First-principles data

We ran r²SCAN on an ultrathin sheet of gallium selenide GaSe (+1.2% biaxial strain in its plane) and found that its ionization energy is 5.99 eV.

We ran PBEsol on a sheet of YOBr (on the lattice of SbOBr) and found that its ionization energy is 7.19 eV.

We ran PBEsol on an ultrathin sheet of BiSbS3 (+1.6% biaxial strain in its plane) and found that its ionization energy is 6.30 eV.

We ran LDA on a sheet of WTeSe and found that its ionization energy is 5.13 eV.

We ran PBE on an ultrathin sheet of MnNiP2S6 (-1% uniaxial strain along a shortest lattice vector) and found that its ionization energy is 5.27 eV.

When an ultrathin sheet of In6TeS2Se3 (+2.4% biaxial strain in its plane) is calculated with PBE (remark: doubtful), the ionization energy is 5.77 eV.

When an ultrathin sheet of GeTe is calculated with PBEsol, the ionization energy is 4.07 eV.

When an ultrathin sheet of tin platinum selenide SnPtSe4 is calculated with HSE06@PBE, the ionization energy is 5.93 eV.

When a sheet of PbPtSe4 (on the lattice of SnPtSe4) is calculated with r²SCAN, the ionization energy is 5.53 eV.

When an ultrathin sheet of copper rhenium bromide Cu2ReBr6 is calculated with PBEsol, the ionization energy is 5.26 eV.

We ran PBE on an ultrathin sheet of lithium bismuth bromide LiBiBr4 (-0.5% biaxial strain in its plane) and found that its ionization energy is 7.04 eV.

We ran PBE on an ultrathin sheet of tin sulfide SnS2 (-1.6% uniaxial strain along a shortest lattice vector) and found that its ionization energy is 6.72 eV.

We ran revPBE on a sheet of SnSb2S2Te2 (+2% biaxial strain in its plane) (remark: doubtful) and found that its ionization energy is 5.12 eV.

We ran revPBE on a sheet of GeBiSbTe4 (-0.5% biaxial strain in its plane) (remark: doubtful) and found that its ionization energy is 5.13 eV.

We ran PBE on a sheet of HfSeTe and found that its ionization energy is 4.83 eV.

We ran rev-vdW-DF2 on a sheet of WV2MoO10 (+1% biaxial strain in its plane) and found that its ionization energy is 5.75 eV.

We ran RPBE on a sheet of WTe2 (+0.8% uniaxial strain in its plane, at right angles to a shortest lattice vector) and found that its ionization energy is 4.57 eV.

We ran PBEsol on an ultrathin sheet of thallium oxide Tl2O and found that its ionization energy is 4.86 eV.

We ran PBE on an ultrathin sheet of hafnium sulfide HfS2 and found that its ionization energy is 6.47 eV.

We ran r2SCAN+D3(BJ) on an ultrathin sheet of ordered Ga2Se0.5S2.5 (on the lattice of Sc4SeS5) (remark: doubtful) and found that its ionization energy is 6.28 eV.

We ran HSE06@PBE on a sheet of HfSn2S5Se (+1.5% biaxial strain in its plane) (remark: doubtful) and found that its ionization energy is 6.98 eV.

When an ultrathin sheet of zirconium tin sulfide ZrSnS4 is calculated with PBE, the ionization energy is 6.58 eV.

We ran HSE06@PBE on an ultrathin sheet of Sb2Se3 and found that its ionization energy is 5.35 eV.

When an ultrathin sheet of tin telluride SnTe (-0.75% uniaxial strain in its plane, at right angles to a shortest lattice vector) is calculated with PBE (remark: doubtful: the k-points may have missed a band edge, or a crossing of bands), the ionization energy is 4.08 eV.

We ran LDA on an ultrathin sheet of CdBiSbTe4 and found that its ionization energy is 5.20 eV.

When an ultrathin sheet of ordered InSe0.5S0.5 is calculated with SCAN (remark: doubtful), the ionization energy is 6.51 eV.

When an ultrathin sheet of BiSbTe3 is calculated with r²SCAN (remark: doubtful), the ionization energy is 5.29 eV.

When an ultrathin sheet of ZrTe2O8 is calculated with PBEsol, the ionization energy is 9.02 eV.

When an ultrathin sheet of zirconium tin sulfide ZrSn2S6 (on the lattice of ZrSn2Se6) is calculated with LDA, the ionization energy is 6.92 eV.

When an ultrathin sheet of molybdenum sulfide MoS2 (+2.4% biaxial strain in its plane) is calculated with PBEsol, the ionization energy is 5.87 eV.

When an ultrathin sheet of GeSe (+3% uniaxial strain along a shortest lattice vector) is calculated with HSE06@PBE, the ionization energy is 4.60 eV.

We ran HSE06@PBE on an ultrathin sheet of bismuth bromide BiBr3 and found that its ionization energy is 7.70 eV.